| formula | system | theory | remark | result |
|---|---|---|---|---|
| fcc Rh Σ9 (114)[11̄0] symmetrical tilt grain boundary with Zn impurity | 1.23 nm² per solute atom | RPBE | the same calculation in r2SCAN missed its lab check | impurity segregation energy from substitutional solution in bulk rhodium, energetically most favourable site (negative if bound) -0.29 eV |
| Ag at the coincidence interface of Rh(111) with β-Si3N4(0001) | substituting on the most compressed Rh site, one solute atom per 1.56 nm², matched at 25:3 surface cells, rotated by 30°, Si3N4 strained by 2% and 2% | DFT (r2SCAN) | not checked against measurements; an idealized interface, with no sites tried inside the Si3N4 | dopant or impurity segregation energy, bulk Rh substitutional site as zero (negative if trapped) 0.26 eV |
| Ta at the coincidence interface of Rh(111) with bcc Ta(110) | interfacial solute density of one atom per 0.75 nm², 6:5 surface cells in coincidence at 19.5°, tantalum layer strained by -0.4% and -2.4% | DFT (r2SCAN) | not checked against measurements; an idealized interface, with no sites tried inside the Ta | impurity segregation energy from substitutional solution in bulk rhodium, energetically most favourable site (negative if bound) 0.07 eV |
| Al at the Rh(111)/Ti(0001) coincidence interface | interfacial solute density of one atom per 1.00 nm², 16:13 surface cells in coincidence at 13.9°, titanium layer strained by 1.6% and 1.6% | RPBE | not checked against measurements; an idealized interface, with no sites tried inside the Ti | impurity segregation energy from substitutional solution in bulk rhodium, energetically most favourable site (negative if bound) 0.00 eV |